Calculated properties

an isolated neutral Mo–Tc atom pair (lowest electronic state found, head-on collision, by centre-of-mass energy) was studied in scalar-relativistic MP2 (remark: not checked against measurements; less sure, as one determinant describes the pair poorly; far from CCSD(T), as second order isn't enough), where its distance of closest approach r_0 at E = 1 eV equals 1.518 Å. Within HSE06 + transition-state theory with r2SCAN prefactors, hydrogen interstitial (H_i) in amorphous Ga-Zn oxide with Ga:Zn = 5:1 (174-atom sample no. 4) (remark: a learned potential made the glass; the activation energy is too high, to judge by measurements) is found to have an Arrhenius activation energy of the defect diffusivity (q = +1, 100–400 °C) of 1.59 eV and a log10 of the diffusion prefactor in cm²/s (charge +1, 100 to 400 °C) of -0.7.